Relaxed structures from a DFT study of an O vacancy near the interface of Al2O3/SiO2 on Si(001)

They can include metastable forms and reference structures, such as a clean host or a free molecule. Learned potentials proposed many of the starting structures, and made any amorphous part.

A periodic cell (Al42H4O118Si118, charge +2, net moment 2 μB), relaxed in r2SCAN:
282
Lattice="10.8885 0 0 0 10.8885 0 -0.3053 0.1939 35.7492" pbc="T T T"
Si 7.116 7.025 0.072
Si 1.118 6.558 0.282
Si 9.253 9.333 0.387
Si 6.644 1.091 0.5
Si 3.623 3.523 0.528
Si 9.849 4.292 0.462
Si 4.316 9.931 0.49
Si 1.991 1.779 0.606
Si 5.475 8.124 1.488
Si 2.714 5.399 1.616
Si 8.189 5.495 1.607
Si 0.022 8.184 1.632
Si 0.129 2.706 1.72
Si 5.452 2.696 1.748
Si 8.165 10.819 1.821
Si 2.867 0.106 1.98
Si 4.125 6.787 2.916
Si 9.597 1.349 3.035
Si 6.848 4.12 2.992
Si 9.55 6.829 3.034
Si 1.388 9.525 3.045
Si 1.4 4.11 3.115
Si 6.775 9.433 3.067
Si 4.228 1.412 3.294
Si 8.221 2.739 4.369
Si 0.006 5.457 4.434
Si 5.476 5.466 4.366
Si 2.78 8.14 4.359
Si 8.191 8.151 4.435
Si 0.041 10.888 4.429
Si 2.775 2.785 4.514
Si 5.53 10.826 4.523
Si 1.398 1.369 5.794
Si 6.907 1.361 5.779
Si 4.148 4.14 5.811
Si 9.552 4.078 5.788
Si 1.411 6.807 5.754
Si 6.829 6.796 5.775
Si 4.107 9.489 5.801
Si 9.557 9.535 5.779
Si 5.516 2.726 7.121
Si 8.193 5.448 7.148
Si 0.051 8.171 7.121
Si 2.756 10.886 7.147
Si 0.043 2.728 7.168
Si 2.761 5.475 7.166
Si 5.484 8.15 7.173
Si 8.233 10.901 7.174
Si 4.142 1.37 8.475
Si 9.592 1.356 8.532
Si 1.41 4.102 8.529
Si 6.833 4.097 8.499
Si 4.107 6.82 8.539
Si 9.579 6.815 8.491
Si 1.403 9.518 8.494
Si 6.859 9.529 8.519
Si 8.22 2.759 9.836
Si 2.814 2.74 9.869
Si 5.457 5.438 9.881
Si 0.049 5.487 9.897
Si 2.745 8.182 9.901
Si 8.243 8.172 9.891
Si 0.063 10.854 9.877
Si 5.459 10.877 9.864
Si 6.832 1.402 11.129
Si 1.469 1.321 11.165
Si 9.561 4.114 11.214
Si 6.832 6.804 11.199
Si 4.108 4.125 11.3
Si 1.397 6.852 11.304
Si 4.102 9.52 11.268
Si 9.641 9.488 11.288
Si 8.223 0.07 12.44
Si 0.131 2.725 12.44
Si 5.529 2.729 12.57
Si 8.162 5.464 12.587
Si 5.476 8.129 12.599
Si 2.741 10.879 12.647
Si 2.731 5.504 12.709
Si 0.091 8.157 12.803
Si 9.618 1.423 13.73
Si 6.868 9.617 13.756
Si 4.135 1.397 13.892
Si 1.293 4.072 13.957
Si 6.876 4.055 13.984
Si 9.501 6.712 14.057
Si 4.167 6.818 14.112
Si 1.472 9.596 14.216
Si 8.673 3.044 15.125
Si 8.372 8.504 15.123
Si 5.427 10.808 15.144
Si 2.929 2.932 15.191
Si 10.347 4.841 15.259
Si 10.571 10.812 15.266
Si 5.255 5.091 15.353
O 9.595 9.522 15.422
Si 3.227 8.523 15.49
O 4.036 4.048 15.621
O 4.405 9.627 15.624
H 6.081 0.522 16.333
O 8.295 2.206 16.503
O 2.34 2.333 16.588
O 7.667 8.36 16.601
O 10.454 0.656 16.729
H -0.14 5.148 16.66
O 5.802 5.385 16.851
O 3.005 8.144 17.088
Si 9.204 1.332 17.541
O 7.884 6.261 18.078
Si 8.07 7.846 18.056
Si 2.584 2.371 18.176
Si 6.502 5.436 18.293
O 3.918 10.4 18.256
O 8.341 0.28 18.393
O 9.835 2.439 18.54
Si 3.31 8.914 18.48
O 4.158 2.015 18.562
O 9.576 8.107 18.596
O 2.298 3.833 18.837
O 1.633 1.281 18.891
O 6.923 4.024 18.96
O 7.084 8.661 19.184
O 1.869 9.094 19.231
Si 4.367 0.613 19.337
O 5.665 6.173 19.419
O 4.21 8.298 19.636
Al 7.625 10.367 19.734
O 5.874 0.262 19.934
Si 9.944 2.734 20.098
Al 5.755 7.73 20.107
Si 9.698 8.032 20.221
O 0.098 3.934 20.3
Si 1.716 4.055 20.338
Al 1.543 1.047 20.588
Si 7.051 3.817 20.559
O 9.2 9.551 20.638
O 3.504 0.703 20.764
O 8.515 3.095 20.756
O 8.933 6.804 20.84
O 0.285 7.887 20.828
Si 1.556 8.824 20.762
O 10.548 1.357 20.869
O 2.167 5.449 20.923
O 5.886 2.834 21.052
O 2.16 2.69 21.241
O 7.834 0.459 21.368
Al 6.287 1.213 21.449
O 1.362 10.307 21.503
O 7.144 5.073 21.608
Al 9.534 10.959 21.682
O 6.1 7.941 21.815
O 2.511 8.213 21.946
Al 8.801 5.638 22.104
Al 2.841 6.442 22.137
Al 3.583 1.955 22.216
O 4.465 5.939 22.512
O 5.172 1.178 22.804
O 9.864 4.531 22.833
Al 6.262 6.044 23
Al 2.364 9.92 23.05
Al 5.608 8.67 23.29
O 10.082 10.799 23.293
O 2.658 0.824 23.401
O 3.363 3.194 23.529
O 8.081 6.473 23.496
O 4.057 9.53 23.562
O 2.311 5.862 23.739
Al 3.984 4.823 23.899
O 5.84 4.63 24.024
Al 4.88 0.149 24.173
O 0.516 2.476 24.22
O 6.384 10.056 24.164
Al 10.106 3.746 24.308
O 5.907 7.351 24.367
Al 10.228 1.157 24.47
Al 2.224 2.214 24.509
O -0.168 7.561 24.453
O 1.682 9.43 24.625
Al 8.978 7.26 24.744
O 8.97 2.343 24.825
Al 1.016 6.298 24.793
O 8.834 9.004 25.038
Al -0.14 9.315 25.171
O -0.074 4.969 25.363
Al 7.361 9.725 25.58
Al 5.888 4.311 25.742
O 4.053 4.706 25.688
Al 3.153 9.397 25.694
O -0.117 0.191 25.768
O 4.173 10.957 25.788
O 5.763 2.381 25.971
O 3.894 7.834 26.037
Al 7.625 2.262 26.096
O 7.636 4.04 26.133
Al 5.533 7.274 26.079
O 2.637 2.169 26.229
O 7.688 0.356 26.361
O 1.543 6.503 26.469
O 8.799 6.774 26.472
Al 4.311 1.734 26.829
O 6.243 5.84 26.784
O 6.524 8.664 26.814
O -0.18 9.05 27.011
Al 0.284 5.269 27.121
Al 3.273 4.652 27.227
Al 7.967 5.365 27.264
O 2.454 9.19 27.332
Al 2.622 7.419 27.543
Al 0.112 10.941 27.502
O 1.591 4.154 27.566
Al 9.69 7.807 27.643
O 9.618 4.488 27.77
O -0.15 2.001 27.916
O 7.97 2.202 27.929
Al 1.601 2.375 27.937
O 4.135 3.283 28.007
O 3.793 6.12 28.021
Al 7.997 0.485 28.093
O 1.735 0.557 28.071
O -0.238 6.528 28.346
O 4.378 0.665 28.407
Al 3.016 10.342 28.486
Al 9.415 2.926 28.572
Al 6.432 8.653 28.604
O 9.546 10.671 28.591
O 8.418 8.313 28.894
O 4.667 9.012 28.923
O 6.727 10.653 29.04
O 8.014 5.699 29.281
O 5.908 6.983 29.414
O 2.264 7.297 29.425
Al 9.901 5.387 29.605
Si 5.446 0.651 29.729
Al 4.029 6.669 29.724
O 2.218 2.787 29.753
Al 4.018 3.258 29.776
O 9.314 3.76 30.126
O 5.341 2.168 30.22
O 2.809 9.895 30.203
Si 9.788 10.877 30.24
O 8.898 1.279 30.446
O 0.71 4.953 30.368
Si 6.984 6.293 30.436
O 4.026 4.975 30.501
Si 8.949 8.127 30.507
Si 4.274 9.213 30.541
O 0.44 10.972 30.486
O 10.134 7.011 30.671
Al 1.17 6.867 30.78
Si 1.316 3.512 30.996
O 5.142 10.516 30.967
O 9.247 9.589 31.051
O 7.647 7.563 31.222
O 4.293 7.79 31.196
Al 1.589 10.158 31.444
Al 9.38 2.637 31.462
O 0.205 2.638 31.702
O 6.546 5.419 31.72
O 1.073 8.484 31.909
O 2.206 6.262 32.039
O 2.543 3.697 32.078
Si 3.292 5.132 32.058
O 2.45 11.028 32.632
O 8.246 2.655 32.693
O 4.409 5.365 33.163
Si 6.013 5.447 33.301
Si 0.496 8.327 33.496
O 6.498 4.104 34.01
O 0.618 9.869 34.002
Si 7.721 3.053 34.122
Si 1.965 10.805 34.136
O 6.398 6.666 34.308
O 1.278 7.365 34.563
O 1.533 1.292 34.856
O 7.146 1.792 34.937
O 8.946 3.749 34.904
H 3.657 3.925 34.853
O 3.052 9.896 34.936
H 9.432 10.296 34.977
O 7.91 8.389 35.531
O -0.294 5.609 35.645
O 5.194 0.242 35.718

A periodic cell (Al42H4O118Si118, charge +2), relaxed in r2SCAN:
282
Lattice="10.8885 0 0 0 10.8885 0 -0.3053 0.1939 35.7492" pbc="T T T"
Si 7.1 7.024 0.101
Si 1.075 6.533 0.398
Si 9.227 9.329 0.395
Si 6.654 1.119 0.522
Si 9.802 4.306 0.485
Si 4.336 9.956 0.474
Si 3.632 3.566 0.575
Si 1.991 1.854 0.67
Si 5.459 8.137 1.485
Si 8.165 5.507 1.636
Si 0.092 2.729 1.735
Si 2.711 5.412 1.677
Si -0.004 8.21 1.659
Si 5.461 2.713 1.769
Si 8.157 10.827 1.828
Si 2.858 0.111 1.953
Si 4.12 6.818 2.949
Si 6.838 4.132 3.03
Si 9.585 1.353 3.057
Si 9.534 6.834 3.065
Si 6.762 9.445 3.08
Si 1.386 9.543 3.061
Si 1.371 4.116 3.151
Si 4.22 1.412 3.294
Si 8.213 2.746 4.388
Si 5.466 5.482 4.387
Si 2.769 8.161 4.379
Si 8.175 8.164 4.445
Si 0.034 10.899 4.442
Si 2.767 2.781 4.515
Si -0.01 5.47 4.46
Si 5.518 10.836 4.528
Si 1.391 1.377 5.811
Si 6.894 1.369 5.794
Si 4.133 4.145 5.822
Si 9.54 4.085 5.813
Si 1.401 6.821 5.774
Si 6.821 6.808 5.797
Si 4.1 9.505 5.822
Si 9.547 9.544 5.792
Si 5.504 2.734 7.126
Si 0.038 8.182 7.131
Si 0.036 2.735 7.177
Si 2.751 5.481 7.172
Si 8.181 5.457 7.16
Si 5.475 8.161 7.182
Si 2.747 10.897 7.158
Si 8.224 10.91 7.18
Si 4.134 1.379 8.488
Si 9.582 1.364 8.543
Si 1.401 4.109 8.543
Si 6.822 4.102 8.511
Si 4.098 6.826 8.549
Si 9.571 6.822 8.505
Si 1.393 9.527 8.507
Si 6.851 9.538 8.532
Si 8.211 2.766 9.838
Si 2.806 2.748 9.873
Si 5.446 5.445 9.883
Si 0.039 5.492 9.901
Si 2.737 8.189 9.901
Si 8.235 8.18 9.893
Si 0.052 10.861 9.88
Si 5.449 10.883 9.867
Si 6.823 1.406 11.133
Si 1.462 1.328 11.17
Si 9.554 4.117 11.223
Si 6.825 6.809 11.203
Si 4.101 4.132 11.308
Si 1.391 6.858 11.309
Si 4.094 9.523 11.274
Si 9.631 9.497 11.294
Si 8.213 0.075 12.435
Si 0.123 2.727 12.441
Si 5.522 2.735 12.565
Si 8.152 5.467 12.586
Si 5.471 8.134 12.595
Si 2.733 10.883 12.644
Si 2.722 5.509 12.704
Si 0.083 8.162 12.798
Si 9.612 1.419 13.734
Si 6.864 9.62 13.759
Si 4.129 1.403 13.89
Si 1.288 4.074 13.958
Si 6.866 4.058 13.989
Si 9.493 6.716 14.056
Si 4.162 6.82 14.111
Si 1.465 9.599 14.217
Si 8.667 3.046 15.116
Si 8.37 8.505 15.114
Si 5.418 10.811 15.135
Si 2.928 2.94 15.179
Si 10.337 4.843 15.252
Si 5.246 5.095 15.345
Si 10.567 10.807 15.258
Si 3.221 8.525 15.472
O 9.585 9.524 15.456
O 4.028 4.053 15.64
O 4.397 9.631 15.633
H 6.069 0.525 16.327
O 8.296 2.213 16.509
O 2.344 2.33 16.584
O 7.657 8.342 16.597
O 10.465 0.66 16.727
H 10.732 5.145 16.657
O 5.794 5.396 16.852
O 3.003 8.139 17.081
Si 9.213 1.334 17.526
Si 8.072 7.833 18.043
O 7.882 6.25 18.101
Si 2.588 2.37 18.163
Si 6.493 5.429 18.286
O 3.932 10.395 18.254
O 8.357 0.286 18.399
O 9.844 2.436 18.54
Si 3.316 8.911 18.462
O 4.161 2.018 18.57
O 9.578 8.095 18.589
O 2.299 3.828 18.841
O 1.64 1.28 18.887
O 6.914 4.012 18.956
O 7.09 8.653 19.186
O 1.877 9.112 19.224
Si 4.375 0.611 19.328
O 5.664 6.155 19.432
O 4.205 8.292 19.633
Al 7.634 10.359 19.718
O 5.883 0.262 19.93
Si 9.944 2.725 20.094
Al 5.755 7.723 20.089
Si 9.709 8.021 20.209
O 0.098 3.923 20.318
Si 1.716 4.044 20.336
Si 7.051 3.811 20.549
Al 1.547 1.042 20.576
O 9.212 9.537 20.635
Si 1.562 8.825 20.746
O 3.511 0.692 20.763
O 8.517 3.091 20.759
O 8.951 6.797 20.846
O 0.299 7.879 20.815
O 10.552 1.35 20.876
O 2.166 5.437 20.931
O 5.888 2.832 21.064
O 2.165 2.68 21.246
O 7.844 0.444 21.373
Al 6.303 1.207 21.436
O 1.362 10.305 21.502
O 7.151 5.066 21.604
Al 9.545 10.941 21.672
O 6.093 7.919 21.812
O 2.515 8.217 21.944
Al 8.811 5.624 22.094
Al 2.842 6.442 22.126
Al 3.602 1.948 22.191
O 4.465 5.942 22.512
O 5.185 1.161 22.791
O 9.883 4.538 22.844
Al 6.269 6.044 22.972
Al 2.359 9.904 23.035
Al 5.604 8.656 23.281
O 10.09 10.768 23.293
O 2.697 0.804 23.41
O 3.38 3.183 23.522
O 8.087 6.46 23.49
O 4.04 9.494 23.61
O 2.316 5.856 23.735
Al 3.991 4.819 23.884
O 5.847 4.634 24.013
O 6.374 10.047 24.146
Al 4.864 0.144 24.155
O 0.529 2.453 24.214
Al 10.121 3.727 24.299
O 5.928 7.349 24.365
Al 10.237 1.137 24.456
Al 2.241 2.202 24.491
O -0.165 7.544 24.46
O 1.673 9.425 24.616
Al 8.981 7.247 24.733
O 8.981 2.328 24.813
Al 1.015 6.276 24.783
O 8.835 8.988 25.045
Al -0.139 9.308 25.157
O -0.058 4.938 25.373
Al 3.173 9.382 25.644
Al 7.354 9.71 25.554
Al 5.896 4.302 25.722
O 4.062 4.7 25.679
O -0.133 0.179 25.77
O 4.187 10.954 25.787
O 5.768 2.383 25.961
O 3.905 7.811 26.025
Al 7.627 2.25 26.066
O 7.648 4.029 26.114
Al 5.548 7.258 26.066
O 2.646 2.17 26.22
O 7.667 0.346 26.331
O 1.549 6.484 26.465
O 8.822 6.755 26.472
Al 4.321 1.723 26.809
O 6.257 5.828 26.782
O 6.533 8.651 26.812
O -0.163 9.037 27.015
Al 0.301 5.253 27.121
Al 3.286 4.638 27.217
Al 7.972 5.351 27.238
O 2.473 9.178 27.296
Al 2.66 7.41 27.492
Al 0.118 10.92 27.497
O 1.606 4.143 27.583
Al 9.711 7.789 27.638
O 9.619 4.478 27.776
O -0.136 1.986 27.917
O 7.971 2.184 27.907
Al 1.616 2.356 27.916
O 1.75 0.541 28.046
O 4.144 3.272 28.004
O 3.819 6.108 28.009
Al 7.979 0.466 28.054
O 4.392 0.657 28.397
O -0.226 6.506 28.37
Al 3.037 10.327 28.446
Al 9.416 2.899 28.55
Al 6.437 8.648 28.595
O 9.521 10.665 28.568
O 8.448 8.287 28.899
O 4.66 8.998 28.907
O 6.729 10.63 29.031
O 8.014 5.686 29.301
O 5.927 6.997 29.43
O 2.273 7.283 29.386
Al 9.861 5.336 29.577
Si 5.453 0.643 29.72
Al 4.046 6.665 29.706
O 2.238 2.748 29.762
Al 4.029 3.25 29.768
O 9.299 3.713 30.112
O 5.35 2.159 30.217
O 2.813 9.906 30.183
Si 9.763 10.859 30.213
O 0.697 4.89 30.321
O 0.426 10.973 30.398
O 8.86 1.236 30.473
O 3.995 4.974 30.495
Si 6.99 6.291 30.457
Si 8.985 8.101 30.503
Si 4.271 9.206 30.522
Al 1.153 6.704 30.628
O 10.186 7.002 30.694
Si 1.314 3.459 30.988
O 5.14 10.504 30.956
O 9.295 9.559 31.05
O 7.698 7.535 31.242
O 4.273 7.789 31.186
Al 1.597 10.264 31.388
Al 9.356 2.606 31.464
O 0.191 2.589 31.675
O 6.5 5.432 31.724
Si 3.253 5.153 32.048
O 2.154 6.289 31.987
O 1.149 8.613 32.035
O 2.5 3.721 32.09
O 2.352 0.276 32.611
O 8.235 2.682 32.696
O 4.358 5.422 33.153
Si 5.969 5.453 33.316
Si 1.091 8.501 33.625
O 6.421 4.075 33.972
Si 7.691 3.078 34.125
O 0.711 9.919 34.212
Si 2.02 10.98 34.161
O 6.376 6.653 34.324
O 1.227 7.273 34.565
O 3.132 9.976 34.819
O 1.583 1.448 34.857
O 7.161 1.81 34.948
O 8.891 3.834 34.884
H 3.62 3.963 34.887
H 9.409 10.266 34.964
O 7.904 8.374 35.516
O 5.206 0.278 35.711
O 10.565 5.619 35.666

A periodic cell (Al42H4O118Si118), relaxed in r2SCAN:
282
Lattice="10.8885 0 0 0 10.8885 0 -0.3053 0.1939 35.7492" pbc="T T T"
Si 7.133 7.053 0.06
Si 1.119 6.633 0.21
Si 9.89 4.313 0.428
Si 9.295 9.335 0.375
Si 6.629 1.089 0.506
Si 3.622 3.536 0.524
Si 4.301 9.931 0.486
Si 2.003 1.779 0.583
Si 5.477 8.132 1.468
Si 2.703 5.439 1.564
Si 8.213 5.505 1.57
Si 0.023 8.173 1.642
Si 0.143 2.721 1.696
Si 5.449 2.701 1.744
Si 8.175 10.82 1.794
Si 2.869 0.115 1.972
Si 4.125 6.793 2.897
Si 9.6 1.362 3.012
Si 6.859 4.134 2.968
Si 9.548 6.83 3.038
Si 1.385 9.535 3.041
Si 1.413 4.133 3.087
Si 6.782 9.441 3.053
Si 4.224 1.423 3.295
Si 8.226 2.749 4.346
Si 5.482 5.476 4.342
Si 2.784 8.149 4.341
Si 0.011 5.458 4.416
Si 8.186 8.156 4.42
Si 0.038 10.901 4.412
Si 2.775 2.803 4.493
Si 5.534 10.833 4.503
Si 1.414 6.814 5.741
Si 1.398 1.383 5.78
Si 6.91 1.369 5.763
Si 4.154 4.15 5.799
Si 9.556 4.083 5.778
Si 6.827 6.803 5.768
Si 4.111 9.497 5.791
Si 9.556 9.543 5.766
Si 5.518 2.732 7.101
Si 2.765 5.483 7.149
Si 8.193 5.454 7.129
Si 0.052 8.178 7.101
Si 2.756 10.896 7.125
Si 0.043 2.733 7.154
Si 5.483 8.156 7.158
Si 8.234 10.909 7.156
Si 4.144 1.375 8.463
Si 9.591 1.362 8.523
Si 1.412 4.108 8.519
Si 6.836 4.101 8.488
Si 4.107 6.827 8.531
Si 9.581 6.82 8.48
Si 1.404 9.526 8.481
Si 6.859 9.537 8.509
Si 8.219 2.763 9.822
Si 5.456 10.881 9.847
Si 2.815 2.745 9.852
Si 5.456 5.442 9.863
Si 0.049 5.491 9.881
Si 2.744 8.189 9.884
Si 8.243 8.178 9.873
Si 0.062 10.858 9.859
Si 6.829 1.404 11.12
Si 1.47 1.325 11.154
Si 9.563 4.115 11.207
Si 6.832 6.808 11.187
Si 4.109 4.129 11.291
Si 1.398 6.857 11.295
Si 4.101 9.522 11.261
Si 9.639 9.495 11.277
Si 8.219 0.071 12.422
Si 0.13 2.723 12.428
Si 5.526 2.732 12.555
Si 8.159 5.465 12.572
Si 5.477 8.131 12.584
Si 2.74 10.882 12.633
Si 2.73 5.507 12.692
Si 0.089 8.161 12.787
Si 9.617 1.418 13.724
Si 6.871 9.616 13.75
Si 4.132 1.402 13.886
Si 1.295 4.069 13.948
Si 6.87 4.057 13.978
Si 9.496 6.714 14.047
Si 4.167 6.819 14.108
Si 1.472 9.6 14.212
Si 8.669 3.042 15.107
Si 8.374 8.503 15.113
Si 5.424 10.808 15.126
Si 2.929 2.936 15.182
Si 10.342 4.839 15.239
Si 5.251 5.092 15.342
Si 10.57 10.808 15.253
O 9.595 9.518 15.441
Si 3.227 8.526 15.476
O 4.032 4.051 15.635
O 4.407 9.629 15.634
H 6.079 0.522 16.316
O 8.294 2.212 16.5
O 2.34 2.336 16.59
H 10.737 5.139 16.645
O 7.668 8.355 16.599
O 10.453 0.655 16.724
O 5.801 5.388 16.848
O 3.005 8.145 17.084
Si 9.204 1.334 17.528
O 7.879 6.26 18.091
Si 8.068 7.845 18.053
Si 2.581 2.369 18.174
Si 6.495 5.435 18.289
O 3.899 10.403 18.265
O 8.34 0.288 18.397
O 9.838 2.437 18.535
Si 3.308 8.908 18.477
O 4.155 2.016 18.569
O 9.57 8.101 18.608
O 2.293 3.828 18.847
O 1.634 1.279 18.897
O 6.916 4.024 18.963
O 7.081 8.66 19.186
O 1.868 9.07 19.239
Si 4.357 0.613 19.342
O 5.659 6.169 19.422
O 4.217 8.302 19.634
Al 7.616 10.371 19.729
O 5.864 0.259 19.937
Si 9.94 2.727 20.093
Al 5.756 7.725 20.112
Si 9.686 8.03 20.233
O 0.091 3.927 20.306
Si 1.709 4.045 20.347
Al 1.541 1.038 20.593
Si 7.048 3.813 20.56
O 9.186 9.549 20.645
O 8.511 3.089 20.75
O 3.501 0.706 20.772
O 0.272 7.889 20.84
Si 1.554 8.811 20.772
O 10.542 1.348 20.863
O 2.159 5.438 20.934
O 8.928 6.799 20.858
O 5.883 2.83 21.051
O 2.149 2.682 21.251
O 7.821 0.46 21.368
Al 6.271 1.209 21.456
O 1.369 10.297 21.508
O 7.138 5.064 21.617
Al 9.519 10.961 21.683
O 6.104 7.925 21.821
O 2.5 8.189 21.954
Al 8.791 5.63 22.122
Al 3.567 1.942 22.236
Al 2.833 6.425 22.154
O 4.457 5.919 22.523
O 5.167 1.184 22.82
O 9.842 4.508 22.846
Al 6.252 6.032 23.021
Al 2.372 9.911 23.064
Al 5.616 8.664 23.296
O 10.069 10.809 23.289
O 2.636 0.819 23.408
O 3.347 3.184 23.542
O 8.073 6.462 23.513
O 4.08 9.548 23.491
O 2.301 5.846 23.752
Al 3.978 4.807 23.917
O 5.835 4.612 24.036
Al 4.886 0.133 24.183
O 0.505 2.47 24.238
O 6.39 10.045 24.189
Al 10.088 3.734 24.33
O 5.888 7.34 24.376
Al 10.219 1.147 24.484
Al 2.213 2.201 24.53
O -0.173 7.549 24.46
O 1.694 9.416 24.641
O 8.96 2.328 24.847
Al 1.011 6.288 24.814
Al 8.97 7.247 24.768
O 8.826 8.995 25.041
Al -0.142 9.292 25.194
O -0.091 4.965 25.373
Al 7.361 9.715 25.616
O 4.046 4.681 25.698
O -0.107 0.174 25.767
Al 5.885 4.295 25.76
Al 3.126 9.402 25.765
O 4.163 10.936 25.788
O 5.758 2.354 25.992
O 3.881 7.845 26.043
Al 7.623 2.245 26.139
Al 5.516 7.27 26.1
O 2.631 2.138 26.243
O 7.628 4.025 26.157
O 7.709 0.338 26.403
O 1.541 6.489 26.48
O 8.782 6.765 26.487
O 6.235 5.829 26.778
O 6.505 8.659 26.835
Al 4.3 1.712 26.86
O -0.198 9.032 27.014
Al 0.27 5.246 27.138
Al 3.273 4.639 27.245
Al 7.96 5.352 27.298
O 2.428 9.175 27.385
Al 0.103 10.936 27.508
O 1.59 4.136 27.554
Al 2.595 7.399 27.587
Al 9.668 7.799 27.674
O 9.614 4.457 27.793
O -0.166 1.998 27.921
O 7.962 2.193 27.96
Al 1.584 2.363 27.961
O 4.134 3.266 28.02
O 3.799 6.114 28.015
O 1.713 0.543 28.093
Al 8.015 0.475 28.147
O 10.645 6.515 28.332
O 4.343 0.639 28.431
Al 9.403 2.905 28.643
Al 6.407 8.661 28.638
Al 2.965 10.317 28.577
O 9.577 10.656 28.615
O 8.405 8.321 28.907
O 4.632 9.008 28.962
O 6.712 10.644 29.051
O 7.996 5.698 29.255
O 5.896 6.978 29.401
O 2.267 7.258 29.434
Al 9.909 5.403 29.626
Si 5.421 0.623 29.75
O 2.203 2.779 29.74
Al 4.029 6.662 29.734
Al 4.009 3.238 29.798
O 5.334 2.146 30.226
O 9.296 3.798 30.171
O 2.762 9.873 30.282
Si 9.835 10.892 30.267
O 8.965 1.337 30.374
O 0.717 4.948 30.366
Si 6.981 6.3 30.422
O 4.056 4.96 30.489
Si 8.942 8.146 30.546
O 10.097 6.997 30.642
Si 4.228 9.203 30.595
O 0.465 10.987 30.595
Al 1.184 6.905 30.843
Si 1.327 3.519 31
O 9.192 9.635 31.042
O 5.14 10.491 30.987
O 7.609 7.586 31.207
O 4.299 7.763 31.213
Al 9.396 2.654 31.487
O 0.216 2.667 31.733
O 6.574 5.414 31.706
Al 1.543 10.125 31.654
O 1.043 8.417 31.831
O 2.6 3.653 32.039
O 2.229 6.206 32.049
Si 3.329 5.103 32.055
O 2.671 0.191 32.604
O 8.249 2.58 32.703
O 4.451 5.326 33.154
Si 6.051 5.454 33.295
Si 0.168 8.342 33.445
O 0.698 10.008 33.579
O 6.561 4.122 34.002
Si 7.752 3.039 34.129
Si 2.039 10.843 34.06
O 6.409 6.684 34.294
O 1.22 7.567 34.566
O 1.559 1.296 34.83
H 3.677 3.913 34.85
O 8.998 3.73 34.879
O 7.143 1.804 34.953
O 3.004 9.891 34.959
H 9.562 10.299 34.999
O 7.899 8.441 35.521
O -0.255 5.622 35.603
O 5.175 0.251 35.703
